[r2SCAN meta-GGA] Al₂MgLa₄SiO₁₂ (space group R3̄) (remark: without LO-TO splitting): top optical phonon = 772 cm-1
[r²SCANh] WTiO₅ (space group P1̄): energy of formation = -2.71 eV/atom